Simulation summary

| Formula | Space group | System | Functional | Remark | Result |
|---|---|---|---|---|---|
| LaRu<sub>2</sub>GeN | Cmcm | - | PET-MAD-S 1.6 (machine-learned potential) | - | E<sub>form</sub> -0.70 eV atom⁻¹ |
| Zr<sub>4</sub>PdPt<sub>3</sub>Ge<sub>4</sub> | Pm | - | MACE-MPA-0 (machine-learned potential) | - | S-wave velocity of the polycrystalline material 2.717 km/s; Debye temperature from elastic wave velocities 348.8 K |
| MgZn<sub>7</sub>S<sub>7</sub>Te | P1 | neutral missing S atom (site 5 of 7), pure-element reservoirs, 32-atom supercell | HSE06 | - | ΔE<sub>f</sub> 3.63 eV |
| Sr<sub>2</sub>Ca<sub>2</sub>Bi<sub>2</sub>S (100) | I4/mmm | film thickness 10.3 Å | HSE12 | doubtful: it includes the strain energy of another functional's geometry | surface energy 0.52 J m⁻² |
| ordered GaTe<sub>0.5</sub>Se<sub>0.5</sub> | - | atomically thin sheet | vdW-DF-cx | - | ionization potential 5.36 eV |
| Ti2PtNi2 | P4/mbm | (100) surface, 10.1 Å film | HISS | - | WF 3.98 eV |
| Mo4S5SeTe2 | Pm | neutral S vacancy (site 2 of 5), 24-atom cell | r2SCAN+D3(BJ) | - | average outward displacement of the defect's nearest neighbors -0.018 Å; largest host-atom relaxation distance 0.053 Å |
| CaLaPdAu (110) | F-43m | film thickness 5.1 Å | HSEsol+SOC | - | calculated E<sub>gap</sub> 0.00 eV |